DFT results

Crystal & Symmetry & System & Method & Remark & Result \\
\hline
zinc-blende gallium(III) antimonide & - & $\mathrm{Ir_{Ga}}$ defect, μ$_i$ = μ$_i$(pure element) for every species & HSE & an unsure finite-size correction; a hybrid suits this metal reservoir poorly; not checked against measurements & defect formation energy with E$_F$ halfway between the VBM and CBM 1.73 eV; most stable charge state with the Fermi level at midgap 0.00 e; defect formation energy at the valence band maximum (q = +1) 1.65 eV; defect formation energy at the valence band maximum (q = 0) 1.73 eV; defect formation energy at the valence band maximum (q = -1) 2.30 eV \\
hexagonal Ti$_5$Si$_3$ (pentatitanium trisilicide) & P6$_3$/mcm, no. 193 & chlorine trapped by the titanium vacancy, vacancy-trapped Cl, energetically preferred among inequivalent Ti sites, 5 Ti nearest neighbours, vacancy creation counted, Cl source HCl with H$_2$ evolved, extracted Ti to the pure element & r²SCAN+rVV10 on rescaled r²SCAN geometries & not checked against measurements; a site further from the vacancy may bind it more & energy of solution ΔE$_{sol}$ (ZPE not included) 1.96 eV; heat of solution with the ZPE correction calculated in r2SCAN 1.96 eV \\
Au_n (n = 2) on O-precovered Mo(110) (½ ML O in threefold hollows, 2×1 periodicity) & - & most stable configuration found, no reaction with the surface & GGA-PBEsol & the same calculation in r2SCAN+rVV10 missed its lab check & binding energy per atom relative to isolated adatoms (positive = bound) 0.12 eV; ΔE for detaching one adatom to infinite separation on the surface 0.23 eV; E$_f$/atom, referenced to the bulk metal 0.37 eV; binding energy per atom relative to free atoms (positive = bound) 3.36 eV \\
wurtzite aluminium nitride & P6$_3$mc, no. 186 & ($\mathrm{Zr_{Al}}$ + $\mathrm{Sc_{Al}}$) complex, charge -1, spin 1, about Cs symmetry, nucleus: N with 3 Al at 1.87 to 1.89 Å, 1 Sc at 2.13 Å and 1 Zr at 2.71 Å, 2.71 Å from the atom with the most spin & HSE & - & ¹⁴N HFC principal value A$_{ii}$ (lowest in magnitude) 0.17 MHz; ¹⁴N A-tensor eigenvalue of intermediate magnitude -1.36 MHz; largest-magnitude principal value of the ¹⁴N hyperfine tensor -2.13 MHz; core-polarization contribution to the ¹⁴N isotropic hyperfine coupling constant -0.16 MHz \\
amorphous InGaZnO$_4$ with 6.9 OH groups/nm² & - & surface O atom (bonded to Ga, and to Ga of the adsorbate; accepting an H bond from O; 0.6 Å below the adsorbate-free surface's top heavy atom) beside the adsorbed product of the step O-Ga(NMe2)2* + H2O → O-Ga(NMe2)(OH)* + HNMe2 (earlier: Ga(NMe2)3 monomer binds at O-H and loses NMe2 as HNMe2), at a coverage of 0.86/nm² & r²SCAN+rVV10 & one small patch, and a learned potential made the glass; the surface is metastable, as it has a lower form; the product may have lower forms & O-Ga bond distance 1.83 Å; O–Ga(ads) bond length 1.81 Å; H···A hydrogen-bond length (accepted from O) 2.22 Å \\
Ga–N bond cleavage in Ga(OH)F(H$_2$O)-NHGa(OH)$_2$(H$_2$O) (a cluster model of GaN) by HF in aqueous solution & - & 3 extra explicit H2O, [etchant] = 1 M, incoming ligand coordinates to the metal first & ωB97M-V/SMD//B3LYP-D4 & this method missed its lab check; includes the metal's uptake of water; the metal may hold too few waters; forms with a further bridge, which can be much lower, were left out & G(reactant complex) − G(separated reactants) at 25 °C -6.4 kJ mol⁻¹; ΔG$_{TS1}$ relative to the sum of the isolated reactants (Ga–F bond making, T = 25 °C) 3.5 kJ mol⁻¹; intermediate free energy referenced to the free reactants (bond not yet broken, entering group other than water bonded to the metal, 25 °C) -30.8 kJ mol⁻¹; ΔG of TS2 vs. separated reactants (Ga–N cleavage, 25 °C) 31.9 kJ mol⁻¹; Gibbs free energy change from the separated reactants to the product complex at 25 °C -35.2 kJ mol⁻¹ \\
Pd & Fm-3m & Br migration by the interstitial mechanism, under 1 bar each of HBr and H2, as if the solution stayed dilute and no compound formed & r²SCAN + harmonic transition-state theory & not checked against measurements; run without spin, though r2SCAN would give the crystal moments; the small cell strains the interstitial, raising its energy; the small cell strains the saddle, raising its energy; the barrier differs much at the rougher settings that chose the path & log₁₀ of the permeability Φ (atoms m⁻¹ s⁻¹) at 100 °C -49.1; log₁₀ of the permeability Φ (atoms m⁻¹ s⁻¹) at 400 °C -19.4; log₁₀ of the permeability Φ (atoms m⁻¹ s⁻¹) at 800 °C -5.6 \\
Ge•(Si₂Ge) dangling bond near the relaxed Si$_{0.5}$Ge$_{0.5}$(001)/SiO$_2$ boundary & - & 1.4 Å into the Si0.5Ge0.5 from interface 1, total charge +1, reaction: Ge-H + H on an anion → bare Ge + H2 & r²SCAN & one path at one site in one model; the same calculation in HSE06 missed its lab check & saddle-point energy referenced to the lone neutral dangling bond, a free H$_2$ molecule and a hole at the Si$_{0.5}$Ge$_{0.5}$ VBM 0.74 eV; final-state energy relative to the isolated neutral dangling bond, gas-phase H$_2$ and a hole at the Si$_{0.5}$Ge$_{0.5}$ VBM 0.33 eV \\
amorphous InZnO_x (In/Zn = 1/3) & - & O atom (of a hydroxyl; neighbours Zn at 1.99 Å (which has 4 O), Zn at 1.99 Å (3 O), Zn at 2.25 Å (4 O); H at 0.993 Å; 0.99 Å from the defect) at an O vacancy holding two H (charge +2; as one H on metal and a hydroxyl; the missing O was bonded to 4 Zn; nearest metals Zn at 1.9 Å, Zn at 1.9 Å, Zn at 2.1 Å, Zn at 3.2 Å and Zn at 3.4 Å) & r²SCAN & such values missed their lab check; a learned potential made the glass; the sign means little, as η is near 1 & ¹⁷O C_Q -4.48 MHz; η (EFG) 0.92 \\
hydroxylated (001) face of anatase-phase TiO$_2$ bearing 4.7 terminal OH groups per square nanometer & - & surface Ti atom (bonded to 5 O, and to N of the adsorbate; 1.5 Å below the adsorbate-free surface's top heavy atom) beside intact adsorbed SiMe2(NMe2)2, at a coverage of 0.78/nm² & r²SCAN on r²SCAN+rVV10 geometries & the real surface's full reconstruction is left out; at best metastable, as a reacted form is lower & Bader charge on Ti in the ground state 2.31 e \\
amorphous In-Ga-Zn-O (In:Ga:Zn = 3:1:1) & - & O atom (bonded to 3 In and 1 Zn at 1.95 to 2.21 Å), pristine structure from quench run 6 & r²SCAN & such values missed their lab check; a learned potential made the glass & ¹⁷O C_Q -1.54 MHz; η (EFG) 0.89 \\
an extra Rh atom in borosilicate glass with four B to 15 Si & - & mean over cells' lowest sites & r²SCAN+rVV10 on r²SCAN geometries & not checked against measurements; the glass is a bond-switching model & double donor level (+2/+1) above E$_v$ 0.53 eV; donor level (+1/0) above E$_v$ 3.23 eV; acceptor level (0/-1) above E$_v$ 4.19 eV \\
densified glassy SiO$_2$ with a single In interstitial & - & in the 0 charge state, mean over the most stable site of each cell & r²SCAN & this method missed its lab check; the glass is a bond-switching model & d$_{min}$(In–X), X = any neighbouring atom 2.77 Å \\
α-cristobalite SiO$_2$(101) surface with 4.9 single silanol groups per nm² & - & band of the O-H stretch of OH bonded to Si (2 modes per cell) at the reacting site after the step O-MoOCl3* + H → O-MoOCl2* + HCl (earlier: MoOCl4 binds at O-H and loses Cl as HCl), 1.6 nm² surface cell & r²SCAN+rVV10 & the product may have lower forms & average length of the stretching bonds 0.964 Å; longitudinal interatomic force constant (Cartesian IFC) of the bond 49.0 eV/Å² \\
monoclinic hafnium dioxide & - & ($\mathrm{Sc_{Hf}}$ + $\mathrm{Mg_{Hf}}$) complex, charge 0, spin 1/2, about C1 symmetry, nucleus: O with 1 O at 1.33 Å, 1 Sc at 2.28 Å, 1 Hf at 2.30 Å and 1 Mg at 2.44 Å, with the most spin & DD-PBE0 on HSE06 geometries & the sign means little, as η is near 1 & ¹⁷O quadrupole coupling constant -14.2 MHz \\
cubic Co (cobalt metal) & Fm-3m, no. 225 & interstitial O paired with F sitting off-centre in the Co vacancy, 108-site supercell, F–O distance 2.43 Å, no shared host neighbors, F coordinated by 4 Co and O by 5 Co & r²SCAN & - & excess relaxation volume of the pair over the two separated defects combined -1.8 Å^3; largest shift in position of any host atom 0.15 Å; Bader charge on F -0.74 e; shortest F-Co interatomic distance 2.06 Å; distance of the fluorine atom from its nominal lattice position 0.82 Å; Bader charge on O -1.09 e \\
amorphous GaZnO_x (Ga/Zn = 1/1) & - & O atom (bonded to 3 Ga; 3.28 Å from the defect) at an O vacancy (charge 0; the missing O was bonded to 1 Ga and 2 Zn; nearest metals Zn at 1.4 Å, Ga at 1.7 Å, Zn at 1.9 Å, Ga at 3.1 Å and Ga at 3.4 Å) & HSE06 on r²SCAN geometries & such values missed their lab check; a learned potential made the glass & ¹⁷O C_Q 6.10 MHz \\
Be-doped GaAlAs$_2$ (P-4m2, 1.4×10²¹ cm⁻³, 12.5% of Ga sites substituted) & - & ordered alloy supercell, periodic charge-neutral doping, pristine r2SCAN lattice constants, SOC not included & TASK on r²SCAN geometries & not checked against measurements & band velocity at the Fermi surface normalized to the undoped band's (corrected for the dopant array's band folding) 0.98; spectral weight retained by the unfolded band at E$_F$ 97 %; contribution of beryllium orbitals to the band on the Fermi surface (FS) 1.5 %; pre-doping band weight on the replaced atom at E$_F$ 1.8 % \\
ordered Hf$_{0.5}$Zr$_{0.5}$O$_2$ & Pc, no. 7 & ($\mathrm{V_{O}}$ + $\mathrm{Sc_{Hf}}$) complex, polar orthorhombic phase, Hf and Zr in alternate (001) planes, charge +2, spin 1/2, on the O site with 2 Hf and 1 Zr at a mean 2.11 Å, about C1 symmetry, nucleus: Hf with 7 O at 2.06 to 2.26 Å, 3.16 Å from the atom with the most spin & HSE & the isotropic part lacks core polarization & ¹⁷⁷Hf principal hyperfine coupling constant (smallest in magnitude) -1.29 MHz; hafnium-177 hyperfine interaction tensor eigenvalue with the middle absolute value -1.89 MHz; principal component of A(¹⁷⁷Hf) with the largest absolute value -1.92 MHz \\
c-indium sesquioxide & - & ($\mathrm{Zn_{In}}$ + $\mathrm{N_{O}}$) complex, charge +1, spin 1/2, on the In site with 6 O at a mean 2.19 Å, about C1 symmetry, nucleus: In with 5 O at 2.16 to 2.20 Å and 1 N at 2.27 Å, 2.27 Å from the atom with the most spin & HSE & the isotropic part lacks core polarization & isotropic part of the ¹¹⁵In hyperfine interaction -109 MHz; anisotropic ¹¹⁵In hyperfine interaction constant b (A∥ = a + 2b) 3.81 MHz \\
CH$_2$CC on the Co/Si-terminated (110) surface of CoSi$_2$ & - & - & optB88-vdW//rev-vdW-DF2 & the same calculation in rev-vdW-DF2 missed its lab check & formation energy with CH$_4$(g) and H$_2$(g) as reference states 4.04 eV \\
amorphous In-Ga-Zn-O (In:Ga:Zn = 2:1:3) & - & O atom (neighbours Ga at 1.85 Å (which has 4 O), Zn at 2.06 Å (4 O), Zn at 2.13 Å (4 O), In at 2.17 Å (6 O); 2.68 Å from the defect) at an O vacancy with one H 2.2 Å away (charge -1; as H on metal; the missing O was bonded to 1 Ga and 2 Zn; the metals nearest to the vacant site are In at 1.6 Å, In at 1.8 Å, Ga at 2.5 Å, Zn at 2.6 Å and Zn at 3.2 Å) & LAK on r²SCAN geometries & such values missed their lab check; a learned potential made the glass; the structure isn't a minimum in HSE06; metals trap two of the electrons, and in HSE06 such forms are almost never as stable as charge +1; includes a lasting rearrangement of the glass & ¹⁷O C_Q 2.46 MHz; η (EFG) 0.81 \\
zircon (ZrSiO$_4$) & - & ($\mathrm{H_{i}}$ + $\mathrm{F_{O}}$) complex, charge 0, C1 symmetry, local vibrational mode: the 3rd highest of 4, in a phonon gap & r²SCAN & - & modal KE fraction (nearby O, higher value of 2) 0.24; fraction of the mode's kinetic energy on a Si atom 1.46 Å from the defect's H atom 0.22; fraction of the mode's kinetic energy localized on the defect's H atom 0.17; fractional contribution of a nearby oxygen atom to the kinetic energy of the mode (lesser of 2 such contributions) 0.10 \\
SiH2I2 adsorbed on Si-terminated NbSi2(10-12) precovered with 16.3 F per nm² & - & 1.53 nm² cell & rev-vdW-DF2 & the surface itself rearranges; it may split as it lands; the layer has a lower arrangement that the search missed; may include a further rebuilding of the surface & I–Si bond length in the adsorbate 2.46 Å; longest silicon-hydrogen bond length in the adsorbate 1.49 Å \\